Computed values

| Formula | Symmetry | Functional | Largest persistent d-electron local moment in the paramagnet [μ_B] | max. instantaneous d moment [μ_B] | Quasiparticle mass renormalisation |
|---|---|---|---|---|---|
| Ti2InN | R-3m | PBEsol+DMFT | 0.147 | 1.563 | 1.234 |